HISS predicts that an O vacancy near the interface of Al2O3 on Si(001) (0.5 Å into the amorphous Al2O3 from interface 2, the lower (001) face of Si against Al2O3, at a site bonded to 1 Al + 1 Si) (remark: one site in one model; shallow levels aren't counted) has a stable defect charge state q from VBM to CBM of Si of 0.00 e.
HSE06 gives a Si dangling bond with O_3 back-bonding and an added H, near the SiO2-on-Si(110) interface of model 2 (depth in a-SiO2 = 3.5 Å, relative to interface 1) (remark: one site in one model; shallow levels aren't counted; a lower structure may be missing) a stable defect charge state q from VBM to CBM of Si of 0.00 e.